Computed values

1. monoclinic scandium aluminate (C2/m), (001) facet, 11.5 Å thick film: GGA-PBE conduction band minimum below the vacuum level 3.08 eV
2. MgZnO2 (P4/mmm), (110) surface, 6.4 Å film: LDA conduction band minimum below the vacuum level 3.07 eV
3. monoclinic NaInSeTe (C2/m), (100) facet, 4.0 Å thick film: HSE06@PBE conduction band minimum below the vacuum level 3.33 eV
4. PbMnCl2I2 (P2/m), sheet, 2 layers: PBE+D3(BJ) conduction band minimum below the vacuum level 4.08 eV
5. 1T-tin disulfide, two-dimensional structure, N = 4 layers: PBE+D3(BJ) conduction band minimum below the vacuum level 5.20 eV; vs experiment: SnS2 (P-3m1): electron affinity 4.24 eV
6. trigonal LuYO3 (P3m1), (11-20) facet, 3.6 Å thick film: HSE06@PBE conduction band minimum below the vacuum level 1.73 eV
7. MoSeTe, sheet: LDA (remark: doubtful) conduction band minimum below the vacuum level 3.62 eV
8. monoclinic HfZrS2Se2 (C2/m), two-dimensional structure, layer number N = 1: HSE06@PBE conduction band minimum below the vacuum level 4.89 eV
9. CaMg2Sb2 (P-3m1), (0001) surface, 14.9 Å film: PBE+D3(BJ) conduction band minimum below the vacuum level 2.72 eV
10. rhombohedral Hg2Zn2Se2TeS (R3m), (11-20) facet, 6.4 Å thick film: GGA-PBE conduction band minimum below the vacuum level 4.37 eV
11. LiAgF2 (Pmn21), (110) surface, 8.5 Å film: LDA conduction band minimum below the vacuum level 5.17 eV
12. rutile GeO2 (P42/mnm), (100) surface, 6.7 Å film: LDA conduction band minimum below the vacuum level 6.49 eV
13. rock-salt magnesium oxide, (110) facet, 6.0 Å thick film: GGA-PBE conduction band minimum below the vacuum level 2.80 eV; vs experiment: MgO (Fm-3m): electron affinity 0.85 eV
14. villiaumite (sodium fluoride), (001) facet, 11.4 Å thick film: RPBE conduction band minimum below the vacuum level 0.64 eV
15. H2FeO2 (P-3m1), sheet, 3 layers: HSE06 conduction band minimum below the vacuum level 0.92 eV
16. trigonal zinc silicon nitride (P3m1), (11-20) facet, 4.6 Å thick film: HSE06@PBE conduction band minimum below the vacuum level 4.12 eV
17. HgZnSSe (P3m1), (11-20) surface, 4.0 Å film: HSE06 conduction band minimum below the vacuum level 3.43 eV
18. monoclinic SnGeS2Se2 (P2/m), two-dimensional structure, layer number N = 1: PBEsol+D3(BJ) conduction band minimum below the vacuum level 5.61 eV
19. Y2ScNbO7 (Cm), (010) surface, 4.8 Å film: GGA-PBE conduction band minimum below the vacuum level 1.80 eV
20. trigonal InGaAlP3 (P3m1), (11-20) facet, 5.9 Å thick film: HSE06@PBE conduction band minimum below the vacuum level 4.69 eV
21. alpha-cristobalite SiO2 (P41212), (100) surface, 4.9 Å film: MS2 conduction band minimum below the vacuum level 2.47 eV; vs experiment: SiO2 (amorphous): electron affinity 0.9 eV (300 K, approximate)
22. rhombohedral InGaNSb (R3m), (11-20) facet, 3.9 Å thick film: GGA-PBEsol conduction band minimum below the vacuum level 3.65 eV
23. GeSiO4 (C2), (001) surface, 12.7 Å film: GGA-PBEsol conduction band minimum below the vacuum level 5.32 eV
24. MgZn2S3, (010) film, about 12 Å thick ({110} on the underlying cubic axes), with Te for the outermost S: LDA conduction band minimum below the vacuum level 3.61 eV
25. trigonal ordered Cd0.5Zn0.5O (P3m1), (11-20) facet, 10.1 Å thick film: GGA-PBEsol conduction band minimum below the vacuum level 5.11 eV
26. orthorhombic tantalum pentoxide (Cmmm), (110) facet, 14.9 Å thick film: GGA-PBEsol conduction band minimum below the vacuum level 4.23 eV; vs experiment: Ta2O5 (phase not stated): electron affinity 3.3 eV
27. MgCrO4 (I41/amd), (110) surface, 7.0 Å film: r²SCAN (remark: doubtful) conduction band minimum below the vacuum level 5.93 eV
28. rhombohedral Ga3Al2P3As2 (R3m), (11-20) facet, 5.8 Å thick film: LDA conduction band minimum below the vacuum level 5.29 eV
29. disilicon dinitride oxide, (110) thin film, approximately 14 Å thick, with As on the outermost N sites: HSE06@PBE conduction band minimum below the vacuum level 4.41 eV
30. wurtzite InSb (P63mc), (11-20) surface, 7.0 Å film: GGA-PBE conduction band minimum below the vacuum level 4.16 eV; vs experiment: InSb (cubic, F-43m): electron affinity 4.59 eV
31. monoclinic ordered Hf0.5Ti0.5Se2 (P21/m), (010) facet, 7.7 Å thick film: GGA-PBE conduction band minimum below the vacuum level 5.16 eV
32. hexagonal CdH2O2, two-dimensional structure, N = 3 layers: HSE06@PBE conduction band minimum below the vacuum level 2.05 eV